Calculated properties

Calculations on cubic niobium nitride with PBEsol yield an average DOS within approximately ±0.2 eV of the Fermi level of 0.441 states/eV per atom and a mean magnitude of the group velocity on the Fermi surface of 8.731 10⁵ m/s. With HSE06@PBE, we obtain for Na2CaSnO4 in C2/m (+1.6% equibiaxial strain in (010), other strain components zero) a calculated minimum direct band gap of 3.613 eV. With AM05, we obtain for PbGe2 in P-6m2 a volume per atom of 28.9 Å³/atom. With PBEsol, we obtain for SnSi2 in P-3m1 a volume per atom of 23.9 Å³/atom. Calculations on MgHf2Nb in Pmm2 with PBE yield a volume per atom of 21.1 Å³/atom. Calculations on InVSe4 in P2_1/c (under uniaxial strain of -1% in the [010] direction) with MACE-MPA-0 (machine-learned potential) yield an energy difference ΔE with respect to the unstrained lattice of 0.575 meV atom⁻¹ and an applied uniaxial stress (σ > 0 for tension) of -0.839 GPa. With HSE06, we obtain for titanium dioxide in Fd-3m a calculated band-gap energy of 4.87 eV. When TiO2 (phase not stated) is measured, the band gap is 3.2 eV (pure). Calculations on Mn2Co4TlGa in R-3m with r2SCAN yield an average DOS within approximately ±0.2 eV of the Fermi level of 0.896 states/eV per atom, a spin polarization ratio near the Fermi energy of -44.51 % and a maximum local spin moment of 3.247 μB.